At the DFT (PBEsol) level, the gadolinium diboride (11-20) surface (P6/mmm, #191) (6.5 Å film) shows a density of states within about 0.2 eV of the Fermi energy of 0.534 states/eV per atom, a spin polarization near EF of -18.32 % and a largest local spin magnetic moment μ_spin of 6.979 μ_B.
According to DFT (PBEsol), the (100) surface of BaCo2Ge2 (I4/mmm) (9.9 Å film) has a density of states within about 0.2 eV of the Fermi energy of 0.791 states/eV per atom.
At the DFT (PBEsol) level, the plutonium monoantimonide (110) surface (Fm-3m, #225) (10.9 Å film) shows a density of states within about 0.2 eV of the Fermi energy of 4.858 states/eV per atom, a spin polarization near EF of 95.02 % and a largest local spin magnetic moment μ_spin of 5.275 μ_B.
At the vdW-DF-C09 level, the BaBi3Pt (010) surface (Pmn21, #31) (13.1 Å film) shows a density of states within about 0.2 eV of the Fermi energy of 0.462 states/eV per atom.
According to hybrid DFT (HSE06), the Al3Ru4W (100) surface (I4/mmm, #139) (4.2 Å film) (remark: doubtful) has a density of states within about 0.2 eV of the Fermi energy of 0.542 states/eV per atom.
According to DFT (PBEsol), the Ni7Zr2 (001) surface (C2/m, #12) (11.9 Å film) has a density of states within about 0.2 eV of the Fermi energy of 1.107 states/eV per atom.
At the DFT (PBEsol) level, the AlRuZr (100) surface (Cmcm, #63) (8.2 Å film) shows a density of states within about 0.2 eV of the Fermi energy of 0.606 states/eV per atom.
According to DFT (PBEsol), the RhTa5 (010) surface (Cmmm, #65) (20.3 Å film) has a density of states within about 0.2 eV of the Fermi energy of 0.870 states/eV per atom.